Computed values

[r2SCAN+rVV10] a-SiO₂ terminated by OH at an areal density of 4.1 nm⁻², band of the Si-O stretch of O bonded to Hf and Si (one mode per cell) at the reacting site after the step O-H* + O-Hf(OMe)3* → (O)2Hf(OMe)2* + MeOH (earlier: Hf(OMe)4 monomer binds at O-H and loses OMe as MeOH), A_cell = 1.5 nm² (remark: not checked against measurements; one small patch, and a learned potential made the glass; the product may have lower forms): per-cell infrared absorption intensity for light polarized normal to the surface = 53 km/mol
[HSE06] 4H-carborundum, N interstitial adjacent to Ti substituting for Si, 4H polytype, charge +2, spin 1/2, on the quasi-cubic site of Si, about Cs symmetry, nucleus: N with 1 C at 1.26 Å, 1 Si at 1.83 Å and 1 Ti at 2.15 Å, part of the defect and with the most spin: p contribution to the site's PAW-sphere spin magnetisation = 0.378 electrons
[r2SCAN ΔSCF on HSE06 geometries] amorphous Al₂O₃ on an amorphous InGaZnO₄ substrate, O atom (bonded to 1 H at 0.96 Å, 1 Zn at 2.20 Å and 1 In at 2.21 Å; bonded to the added H; 4.7 Å into the amorphous InGaZnO4 from the interface) at a Ga vacancy with added 2 H (charge -1; 2.3 Å into the amorphous InGaZnO4 from the interface) in a stack (remark: atoms' shifts narrowly missed their lab check; one small model of the interface; includes a wider rearrangement of the stack; an unsure alignment; the passivant doesn't stay bonded at the defect): core-level shift (CLS) of O 1s from its mean binding energy inside the pristine (defect-free) amorphous InGaZnO₄ = 1.31 eV
[LAK on r2SCAN geometries] bromine-doped SnO₂ (P42/mnm) with [Br_O] = 5.7×10²⁰ cm⁻³ (1.04% of that sublattice), periodic dopants (q = 0, site sym. mm2), undoped r2SCAN cell, w/o SOC (remark: the same calculation in HSE06 missed its lab check; another form is close in energy, and other methods may prefer it): calculated carrier-induced bandgap shift at matched electron density (undoped host, uniform neutralising background) = -0.001 eV, increase in the optical gap ΔE_g,opt (undoped host, equal electron density in jellium) = 0.991 eV, optical mass m_opt with the donors replaced by host atoms and jellium at the same free-electron count = 0.350 mₑ, bare plasma energy of the jellium-doped host at the same electron density = 1.50 eV